The band of the bend of OH bonded to Si (mixed with the Si-O stretch of OH bonded to Si; the higher in wavenumber of 2 such; 2 modes per cell) at the reacting site after the step Zn-O-H* + HfCl4 → Zn-O-HfCl3* + HCl (earlier: ZnMe2 binds at O-H and loses Me as CH4, then H2O replaces the grafted group's Me with OH, releasing CH4) on (101) surface of α-cristobalite SiO₂ with 4.9 Q³ silanols/nm² (cell covering 1.6 square nanometres) was studied in GGA-PBEsol (remark: not checked against measurements; the product may have lower forms), where its IR intensity per cell with the field normal to the surface equals 58 km/mol.